Calculated properties

Compound	Symmetry	Theory	Closest atom–atom distance [Å]
Hf₂ZnSi	P2₁/m, #11	r²SCAN	2.420
Pb₃SnS₄	P2₁/m, #11	HSE	2.621
Nb₄W₃Mo₄	C2/m, #12	r²SCAN	2.740
Ca₆SeTe₅	C2/m, #12	HSE	3.055
MgZn₅O₆	C2/m, #12	HSE	2.113
In₅P₃Sb₂	C2, #5	r²SCAN	2.569
OsSbTe	P2₁/c, #14	r²SCAN	2.607
Zn5SeTe4	Cm	r²SCAN	2.469
Mg₂Cd₃Te₅	C2, #5	r²SCAN	2.792